HISS gives a neutral H interstitial in InAl3PAs3 [P3m1] (48-atom cell) a calculated max. energy gap near EF of 0.851 eV, a calculated occupied-unoccupied gap of 0.815 eV, a total spin magnetic moment of the cell of 1 μB and a largest local spin magnetic moment μ_spin of 0.080 μB.

hybrid DFT (HSE06) predicts that Bi on the Sb site in double perovskite ScCa2SbO6 (substitution level 1/4) has a calculated max. energy gap near EF of 4.186 eV and a calculated occupied-unoccupied gap of 4.186 eV.